ZnMn$_2$Y (space group R3m, No. 160) by DFT (PBEsol) → net moment 0.00 μB per atom
Al$_3$VZr$_2$ (space group R-3m, No. 166), under uniaxial strain of +2.4% in the [0001] direction, other dimensions fixed by DFT (PBEsol) → net moment 0.07 μB per atom
Al$_2$InMn (space group I4/mmm, No. 139) by r2SCAN-L → net moment 0.51 μB per atom
Cu3Au-type Ni$_3$Mn, (001)-plane biaxial strain: -1.6% by DFT-LDA → net moment 1.05 μB per atom [experiment: unstrained Ni3Mn (Cu3Au type (L1_2), Pm-3m): saturation moment per atom 1.02 μB]
Co$_4$RhHf (space group F-43m, No. 216) by r2SCAN meta-GGA → net moment 1.18 μB per atom
L12 Ni3Fe (space group Pm-3m) by LAK → net moment 1.37 μB per atom [experiment: saturation moment per atom 1.2 μB (Cu3Au type, 0 K, ordered state)]
VAg2 (space group Cmcm) by v2-sregTM (remark: not the ground state) → net moment 0.60 μB per atom
CrCo$_2$S$_4$ (space group P-42m, No. 111) by HSE06 hybrid DFT (remark: doubtful) → net moment 0.57 μB per atom
O3-CoO$_2$ by r2SCAN+D3(BJ) → net moment 0.33 μB per atom
GaAl$_2$Cr$_6$C$_3$ (space group C2/m, No. 12) by HSE06 hybrid DFT → net moment 1.41 μB per atom
FeB (space group Pnma, No. 62), in the VB lattice by OFR2 → net moment 0.99 μB per atom [experiment: unstrained FeB (Pnma): saturation moment per atom 0.56 μB (extrapolated to 0 K)]
PbMn$_4$Nb (space group F-43m, No. 216) by HSE12s → net moment 2.43 μB per atom
CoV (space group Pm-3m, No. 221) by r2SCAN+SOC → net moment 0.98 μB per atom
AuMg$_2$Eu (space group Cmcm, No. 63) by DFT (PBEsol) → net moment 1.76 μB per atom
InMnGaF6 (space group P312), +3% biaxial strain in the (0001) plane by DFT (PBEsol) → net moment 0.56 μB per atom
MnAgCuSbS$_4$ (space group I-4, No. 82) by HSE06 hybrid DFT → net moment 0.50 μB per atom
Zn$_4$Fe$_2$Mn (space group R-3m, No. 166) by r2SCAN meta-GGA → net moment 1.16 μB per atom
In$_2$MnSc$_3$ (space group P4/mmm, No. 123) by r2SCAN meta-GGA → net moment 0.42 μB per atom
NiCoZrSi$_2$ (space group I-4m2, No. 119) by MS-PBEl → net moment 0.25 μB per atom
Bi$_3$Mn$_6$Se$_2$S (space group C2/m, No. 12) by DFT (PBEsol) (remark: not the ground state) → net moment 1.76 μB per atom
Al$_3$Co$_2$ (space group I4/mmm, No. 139) by rMGGAC → net moment 0.23 μB per atom
Rh$_2$Mn (space group C2/m, No. 12) by r2SCAN meta-GGA (remark: not the ground state) → net moment 1.19 μB per atom
VWS3Se (space group P3m1, trigonal) by r2SCAN-L → net moment 0.15 μB per atom
Al$_5$Ti (space group P6$_3$22, No. 182) by MS2 → net moment 0.17 μB per atom